Simulation summary

[HSE06-D3//r2SCAN+rVV10] atomic O adsorbed on amorphous SiO2 with 4.1 F per nm², θ = 0.69 nm⁻² (remark: not checked against measurements; distant slab atoms move, so it may depend on the cell's size; one small patch, and a learned potential made the glass; the surface is metastable, as it has a lower form; a bond of the surface opens): E_slab+ads − E_slab − E_ads,free = -1.43 eV, adsorption energy with respect to 1/2 O2(g) = 1.29 eV